DFT results

formula, space group, case, theory, result
Ag2HgSnTeSe3, P1, -, r²SCAN+rVV10, volume 28.3 Å³/atom
Fe3Ti5, "Im-3m, cubic", -, DFT-r2SCAN, volume 14.6 Å³/atom
Ba2La2Se5, Pnma, -, DFT-r2SCAN, density 5.10 g/cm³; energy above competing phases 48 meV/atom; cohesive energy 5.06 eV/atom
ThK2O3, "C2/c, monoclinic", -, r²SCAN+rVV10, magnetic moment 0.00 μB/atom
ScSe2, "C2/m, monoclinic", interstitial scandium, "the study of a defect (r²SCAN, against HSE06's band edges)", "defect's formation energy in mid-gap, under the growth that favours it 2.11 eV; interstitial's formation energy in mid-gap, from its element -2.82 eV"
In2Au2Sr, "Pnma, orthorhombic", (012) surface plane, DFT-r2SCAN, surface energy 0.77 J/m2
ZnCd2Hg2Te5, "I-4m2, tetragonal", (001) surface plane, r²SCAN+rVV10, semilocal electron affinity 4.36 eV; semilocal ionisation energy 4.92 eV
Cr12MgBa17S36, "P1, triclinic", -, DFT-r2SCAN, density 4.37 g/cm³; energy above competing phases 45 meV/atom; cohesive energy 4.55 eV/atom
orthorhombic NiMnGe, "Pnma, orthorhombic", -, DFT-r2SCAN, shear modulus 52 GPa; Young's modulus 137 GPa
BeZn3O4, "I-42m, tetragonal", -, r²SCAN+rVV10, volume 10.3 Å³/atom
InZr2C MAX phase, -, (20-21) surface plane, r²SCAN+rVV10, surface energy 2.07 J/m2
BiAgOTe, "P4/nmm, tetragonal", -, DFT-r2SCAN, volume 21.2 Å³/atom